We ran r2SCAN on Li2LaCu (Cmcm) and found that its maximum local magnetic moment is 0.05 Bohr magnetons, its magnetisation μ_0M is 0.03 T and its Fermi-level spin polarization magnitude is 8 %.